Simulation summary

zinc-blende gallium monoarsenide, pair made of an O atom occupying an As lattice site and a Se atom occupying an As lattice site (OAs–SeAs), charge +1, spin 1/2, about Cs symmetry, nucleus: As with 4 Ga at 2.44 to 2.46 Å, 2.46 Å from the atom with the most spin, mean of 2 alike; r2SCAN on HSE06 geometries (remark: this charge is never the stable one; the isotropic part lacks core polarization; in a test radical the isotropic part was over 25% off the all-electron value); isotropic ⁷⁵As hyperfine coupling a: 114 MHz; axial ⁷⁵As hyperfine coupling b (A∥ = a + 2b): 27.8 MHz
amorphous indium gallium zinc oxide with an atomic ratio of In:Ga:Zn = 2:3:1, Ga atom (bonded to 5 O; 3.98 Å from the defect) at an O vacancy (charge +2; the missing O was bonded to 1 In, 1 Ga and 1 Zn; nearest metals Zn at 2.3 Å, In at 2.4 Å, Ga at 2.6 Å, In at 3.0 Å and In at 3.2 Å); LAK on r2SCAN geometries (remark: such values missed their lab check; a learned potential made the glass; includes a lasting rearrangement of the glass); quadrupole coupling C_Q of ⁷¹Ga: 9.2 MHz
α-quartz SiO2 (P3221), C on O's site next to interstitial K, net spin 1 μB at charge +2 and 2 μB at charge +1, in a metastable form at charge +1; HISS (remark: it has rearranged away from the named sites; a lower electronic state was found; such values missed their lab check); relaxation energy (charge +2, from the geometry of charge +1): 2.46 eV; relaxation energy (charge +1, from the geometry of charge +2): 5.09 eV
rutile TiO2 (P42/mnm), Cr on Ti's site, charge 0, spin 1, about C2 symmetry, nucleus: Cr with 6 O at 1.76 to 2.08 Å, part of the defect and with the most spin; HSE (remark: transition-metal guests' couplings missed their lab check; the orbital term is left out, and may be large); isotropic ⁵³Cr hyperfine coupling a: 29.0 MHz; axial ⁵³Cr hyperfine coupling b (A∥ = a + 2b): -9.53 MHz
Ru monomer on Ta(110) with a quarter of the first-layer atoms replaced by Mg; RPBE (remark: not checked against measurements; the adatom is metastable, as it's lower once it enters or rearranges the surface; the added element's arrangement is assumed); hopping diffusion barrier in the easiest direction: 1.832 eV; hopping diffusion barrier in the second easiest direction: 1.832 eV; barrier for exchange with a surface atom: 0.963 eV
Si (elemental silicon) (P6_3/mmc), hexagonal-diamond structure, in shear on (0001) along [1-100], other stresses relaxed; r²SCAN; distance between the Si-Si neighbours that the load stretches most (at 17.5% shear strain): 2.411 Å; distance between the Si-Si neighbours that the load stretches most (at 21% shear strain): 2.421 Å; distance between the Si-Si neighbours that the load stretches most (at 24.5% shear strain): 2.428 Å; distance between the Si-Si neighbours that the load stretches most (at 28% shear strain): 2.433 Å; distance between the Si-Si neighbours that the load stretches most (at 31.5% shear strain): 2.438 Å; distance between the Si-Si neighbours that the load stretches most (at 35% shear strain): 2.434 Å
N2 adsorbate on Rh(111) with a preadsorbed Me-amd density of 2.5 nm⁻², 1.57 nm² cell, Me-amd: N,N'-dimethylacetamidinate; RPBE//rev-vdW-DF2 (remark: the same calculation in rev-vdW-DF2 missed its lab check on clean surfaces; the clean surface's cell may differ in width); change in adsorption energy from the clean surface (positive if weaker): 0.13 eV
Ge(111), with one H on each top Ge atom, etch step (*Ge)SiH2Cl + HCl(g) → *GeH + SiH2Cl2(g) (HCl breaking the last Si-Ge back bond), 1.25 nm² cell; transition-state theory on HSE06-D3(BJ)//r2SCAN+rVV10 with a CCSD(T) cluster correction (remark: r2SCAN+rVV10 missed its lab check on barriers); log10 of the rate of crossing the barrier in s⁻¹ (from the gas at 1 Torr, per free site, 25 °C): -23.3; log10 of the rate of crossing the barrier in s⁻¹ (from the gas at 1 Torr, per free site, 250 °C): -12.2; log10 of the rate of crossing the barrier in s⁻¹ (from the gas at 1 Torr, per free site, 600 °C): -6.2; log10 of the rate constant of crossing the barrier in s⁻¹ (from the adsorbed state, 25 °C): -17.2; log10 of the rate constant of crossing the barrier in s⁻¹ (from the adsorbed state, 250 °C): -5.0
the reaction Al(CH3CH(CH2)CH3)Cl* → Al(CH3CH(CH2)CH3)* + Cl* on Al/Cu-terminated η2-CuAl(001) (axes b < c < a); RPBE//rev-vdW-DF2; activation barrier from the adsorbed reactant: 0.35 eV
alpha-aluminum(III) oxide, pair made of a C atom occupying an Al lattice site and a Zn atom occupying an Al lattice site (CAl–ZnAl), charge +2, spin 1, about C1 symmetry, nucleus: O with 2 Al at 1.86 to 1.90 Å and 1 Zn at 1.96 Å, with the most spin; HSE; isotropic ¹⁷O hyperfine coupling a: -26.5 MHz; axial ¹⁷O hyperfine coupling b (A∥ = a + 2b): -60.2 MHz; quadrupole coupling eQVzz/h of ¹⁷O: -12.9 MHz; field-gradient asymmetry η: 0.03; net spin on the atom (in its Voronoi cell): 0.787 electrons; net s spin on the atom (in its PAW sphere): 0.012 electrons
initially bare monoclinic ZrO2(-111), after adsorbing 3.0 HF per nm², 1.33 nm² cell; HSE06//r2SCAN+rVV10 (remark: a rebuilt layer, which a real surface needn't reach); highest occupied level of the slab's upper half (relative to vacuum): -7.72 eV; lowest unoccupied level of the slab's upper half (relative to vacuum): -2.15 eV
metal-ferroelectric-metal stack of (111)-oriented Pca2_1 Hf0.5Zr0.5O2 and Rh(111) electrodes at zero bias, 6 cation planes thick, ordered alloy, fcc Rh strained to fit the film, abrupt single-domain model, polarization counted from cubic fluorite, with 1/2 O added for each outermost cation at its top interface; TASK on r2SCAN+rVV10 geometries (remark: not checked against measurements; such voltages were far off in lab checks, mostly with the wrong sign); built-in voltage (top electron barrier minus bottom, at zero displacement field): 0.58 V
Al3Ni2 (P-3m1), Pt atom occupying an Al lattice site (PtAl), lowest-energy inequivalent site, rich limits bounded by the elemental phases or spontaneous vacancy formation, competing compounds not considered; optB86b-vdW on r2SCAN geometries (remark: not checked against measurements); solution energy (Ni-rich, Pt from bulk Pt): -0.53 eV; solution energy (Al-rich, Pt from bulk Pt): 0.50 eV
aqueous-phase Si–H hydrolysis by H2O in the Si(SiH3)3-H cluster model of Si, extra explicit H2O: 4, medium: pure water, mechanism: associative; PBE0-D3(BJ)/SMD//B3LYP-D4 (remark: this method missed its lab check; the change with temperature is unreliable); log10 of the Eyring rate per bond in s⁻¹ (80 °C, in pure water): -6.3; log10 of the Eyring rate per bond in s⁻¹ (160 °C, in pure water): -4.5
amorphous In-Zn mixed oxide with a molar In-to-Zn ratio of 1:5, O atom (neighbours Zn at 1.90 Å (which has 3 O), Zn at 2.02 Å (4 O), Zn at 2.09 Å (4 O), In at 2.24 Å (5 O); 2.25 Å from the defect) at an O vacancy holding one H (charge +1; as H on metal; the missing O was bonded to 4 Zn; nearest metals Zn at 1.9 Å, Zn at 2.0 Å, Zn at 2.1 Å, Zn at 2.1 Å and Zn at 3.5 Å); LAK on r2SCAN geometries (remark: such values missed their lab check; a learned potential made the glass; the sign means little, as η is near 1); quadrupole coupling C_Q of ¹⁷O: 2.12 MHz; field-gradient asymmetry η: 0.92
reaction of RhF6 with H2O2 to form Rh(OOH)F5 and HF in the gas phase; ωB97M-V//ωB97X-D3(BJ) (remark: this method missed its lab check on activation energies; part of the path wasn't followed, so the barrier may be higher); activation enthalpy at 298 K (from separated reactants, doublet path): -35.6 kJ/mol
rock salt Al0.67Sc0.33N with Mg on 2.08% of the cation sites and Si on 2.08% of the cation sites, stress-free, one quasi-random Al30Sc16SiMgN48 cell; r²SCAN (remark: the same calculation in r2SCAN+rVV10 missed its lab check); energy relative to the wurtzite phase: 152.9 meV per formula unit
cubic diamond (carbon), pair made of Sn on a lattice site and a single vacancy (SnC–VC), charge 0, spin 1, about D3d symmetry, nucleus: C with 4 C at 1.51 to 1.56 Å, 1.51 Å from the atom with the most spin, mean of 12 alike; PBEsol on HSE06 geometries; isotropic ¹³C hyperfine coupling a: -2.78 MHz; axial ¹³C hyperfine coupling b (A∥ = a + 2b): 0.70 MHz; net spin on the atom (in its Voronoi cell): 0.008 electrons
wurtzite AlN:Mg,Hf (25 cation% Mg, 25 cation% Hf, substituted as whole cation columns along c), unstrained Al24Mg12Hf12N48 supercell; HSE (remark: not checked against measurements); lattice constant a: 3.329 Å; lattice constant c: 4.951 Å
HfSiO4 in the amorphous state, reaction Si-O + HBr → Si-Br + H-O of one molecule with one Si-O bond, local geometry of one site picked for low-energy transition and final states: 1.6 Å bond from the attacked Si (4 O ligands) to the leaving O (bound to 2 Si, 130° apart); PBE0-D3(BJ) on r2SCAN+rVV10 geometries (remark: barely checked against measurements; a learned potential made the glass; other bonds change too; probably about 0.2 eV too low, to judge by coupled cluster on molecules; the search is unsure in glasses with a metal; the highest of 2 saddles; the attacked bond doesn't fully break; a higher saddle may lie on the way); transition-state energy (relative to the free gas and the empty glass): 0.42 eV
second intermediate in the aqueous cleavage of the Si-Si bond of Si(OH)2-Si on an edge of a ten-atom cage cut from silicon and capped with H, as on a (100) face (a cluster model of silicon) by NH2O⁻, 3 further explicit waters, etchant at 1 mol/L, associative path; at this point: with the bond broken and a new group on the center; B3LYP-D4/C-PCM; Si-Si distance (bond to the leaving group): 4.178 Å
reaction HF* → F* + H* on Ru/Si-terminated CsCl-type RuSi(110) precovered with 14.4 F per nm², simulation cell of 0.97 nm² in the surface plane; harmonic transition-state theory on rev-vdW-DF2 (remark: this method missed its lab check on clean surfaces' barriers; the layer has a lower arrangement that the search missed; the surface itself rearranges; counts from the reactant's rearranged layer; the search may have missed a lower arrangement of the layer; may include a further rebuilding of the surface; the layer is metastable); log10 of the reaction probability per collision from the gas (300 °C, if the layer doesn't block it): -12.4
SiO2/GaN (polar faces), N atom (bonded to 1 Si at 1.89 Å and 3 Ga at 1.95 to 2.00 Å; bonded to the added Si; 1.3 Å into the GaN from the interface at the Ga face (0001) of GaN) at a Ga dangling bond (backed by three N) with Si in place of the Ga (charge 0; 0.6 Å into the GaN from the interface at the Ga face (0001) of GaN) in a stack; r2SCAN ΔSCF on HSE06 geometries (remark: atoms' shifts narrowly missed their lab check; one small model of the interface); core-level N 1s binding-energy shift (relative to the mean line inside the GaN without the defect): -0.23 eV
Ru(0001) with a quarter monolayer of atomic oxygen adsorbed at hcp hollows in a (2×2) arrangement, C atom (in C13H17HfO; bonded to 3 H and C; 3.1 Å above the adsorbate-free surface's top heavy atom) of reacted Hf(MeCp)2Me(OMe) (split into C13H17HfO (on O) and CH3 (on Ru)), 0.57 nm⁻² coverage; PBEsol ΔSCF on r2SCAN+rVV10 geometries (remark: its lab check passed, but had no case like this; other products may be lower); core-level C 1s binding energy (from the Fermi level, calibrated to one measured line): 284.90 eV